{"formula": "pristine p(2×2)-reconstructed Ge(100) with buckled dimers", "case": "C atom (bonded to 3 H and Si; one of 6 alike) of intact adsorbed SiMe3(NHSiMe3), surface concentration Γ = 0.78 nm⁻²", "xc": "r²SCAN ΔSCF on r²SCAN+rVV10 geometries", "remark": "not checked against measurements", "core-level C 1s binding-energy shift (relative to C bonded to 3 H and Si in gaseous SiMe3(NHSiMe3)) [eV]": -0.13, "initial-state part of the C 1s shift (relative to C bonded to 3 H and Si in gaseous SiMe3(NHSiMe3)) [eV]": 1.30, "final-state (screening) part of the C 1s shift (relative to C bonded to 3 H and Si in gaseous SiMe3(NHSiMe3)) [eV]": -1.43}
{"formula": "pristine monoclinic HfO2(-111)", "case": "C atom (in C9H17N2Zr; bonded to 3 H and N; 1.6 Å above the adsorbate-free surface's top heavy atom) of the adsorbed product of the step ZrCp(NMe2)3 → Zr(C5H5)(NMe2)2* + NMe2*, surface concentration Γ = 0.76 nm⁻²", "xc": "PBEsol ΔSCF on r²SCAN+rVV10 geometries", "remark": "not checked against measurements; the product may have lower forms", "C 1s binding energy shift with respect to C bound to 3 H and one N in gas-phase CpZr(NMe2)3 [eV]": 0.20}
{"formula": "a-Al2O3 (7.2 OH/nm²)", "case": "C atom (in C16H41N4Ta; bonded to N and 3 C) of reacted Ta(NtBu)(NEt2)3 (turned into C16H41N4Ta (with H2 from the slab, on O)), surface concentration Γ = 0.45 nm⁻²", "xc": "HSE06 ΔSCF on r²SCAN+rVV10 geometries", "remark": "not checked against measurements; one small patch, and a learned potential made the glass; the surface is metastable, as it has a lower form; other products may be lower", "core-level C 1s binding-energy shift (relative to C bonded to N and 3 C in gaseous Ta(NtBu)(NEt2)3) [eV]": -0.02}
{"formula": "gallium monoarsenide", "case": "As-site C adjacent to As-site Te, charge 0, atom: C with 4 Ga at 2.02 to 2.05 Å, part of the defect", "xc": "HSE06 ΔSCF on r²SCAN geometries", "remark": "such values missed their lab check; one k-point can split like atoms by about 0.3 eV", "C 1s core-level binding energy shift relative to substitutional C on the As site in charge state -1 [eV]": 0.28}
{"formula": "bare InP(110)", "case": "C atom (bonded to 3 H and Si; one of 2 alike) of intact adsorbed SiMe2(NMe2)2, coverage 0.68 per nm²", "xc": "r²SCAN ΔSCF on r²SCAN+rVV10 geometries", "remark": "not checked against measurements", "C 1s XPS chemical shift vs. C bonded to 3 H and one Si in gas-phase BDMADMS [eV]": -0.10, "C 1s core-electron binding-energy shift excluding final-state effects, relative to C coordinated by 3 H and Si in gas-phase SiMe₂(NMe₂)₂ [eV]": 1.13, "final-state contribution to the C 1s binding-energy shift relative to C bonded to 3 H and Si in gas-phase SiMe2(NMe2)2 [eV]": -1.23}
{"formula": "Mo(110), with half a layer of O in threefold hollows (2×1)", "case": "C atom (in C3H7O; bonded to 3 H and C; one of 2 alike) of reacted Ti(OiPr)4 (split into C9H21O3Ti (on Mo and O) and C3H7O (on Mo)), coverage 0.55 per nm²", "xc": "RPBE ΔSCF on r²SCAN+rVV10 geometries", "remark": "not checked against measurements; other products may be lower", "core-level C 1s binding-energy shift (relative to C bonded to 3 H and C in gaseous Ti(OiPr)4, after adding the adsorbate-free surface's work function) [eV]": -0.37}
{"formula": "bare Cu(100) slab", "case": "C atom (bonded to 3 H and C; one of 2 alike) of intact adsorbed Ru(EtCp)2, surface concentration Γ = 0.99 nm⁻²", "xc": "r²SCAN ΔSCF on r²SCAN+rVV10 geometries", "remark": "not checked against measurements; partly dissociated, with a bond stretched by over 18%", "core-level C 1s binding-energy shift (relative to C bonded to 3 H and C in gaseous Ru(EtCp)2, after adding the adsorbate-free surface's work function) [eV]": -0.48, "initial-state part of the C 1s shift (relative to C bonded to 3 H and C in gaseous Ru(EtCp)2, after adding the adsorbate-free surface's work function) [eV]": 1.32, "final-state (screening) part of the C 1s shift (relative to C bonded to 3 H and C in gaseous Ru(EtCp)2, after adding the adsorbate-free surface's work function) [eV]": -1.80}
{"formula": "bare Al(111) slab", "case": "C atom (bonded to 3 H and N; one of 2 alike) of intact adsorbed SiH3(NMe2), surface concentration Γ = 0.91 nm⁻²", "xc": "r²SCAN ΔSCF on r²SCAN+rVV10 geometries", "remark": "not checked against measurements; the hole is probably overscreened in this small cell", "core-level C 1s binding-energy shift (relative to C bonded to 3 H and N in gaseous SiH3(NMe2), after adding the adsorbate-free surface's work function) [eV]": -0.95, "final-state (screening) part of the C 1s shift (relative to C bonded to 3 H and N in gaseous SiH3(NMe2), after adding the adsorbate-free surface's work function) [eV]": -2.31}